DFT results

crystal  symmetry  functional  single-crystal elastic constant C33 [GPa]  single-crystal elastic constant C44 [GPa]  single-crystal elastic constant C66 [GPa]
hcp technetium  P6_3/mmc, #194  r²SCAN+D4  585  117  128